DFT results

According to TASK, an O-vacancy–2H complex near the interface of an orthorhombic Hf0.5Zr0.5O2(100) layer on amorphous SiO2 (within orthorhombic-phase Hf0.5Zr0.5O2 at a distance of 3.0 Å from interface 1) (remark: one site in one model; a metastable level in HSE06; the same calculation in HSE06 missed its lab check) has a transition level above valence band of orthorhombic Hf0.5Zr0.5O2 (+2/+1) of 4.51 eV and a transition level above valence band of orthorhombic Hf0.5Zr0.5O2 (+1/0) of 1.47 eV. At the HISS level, O interstitial near the o-Hf0.5Zr0.5O2(100)/a-Al2O3 interface (site in a-Al2O3 at 4.1 Å from interface no. 1, coordinated by 3 Al in the 0 state and by 3 Al in the -2 state) (remark: one site in one model; the defect moves or rebonds away from this site; the same calculation in HSE06 missed its lab check) shows a transition level above valence band of orthorhombic Hf0.5Zr0.5O2 (0/-2) of 2.81 eV.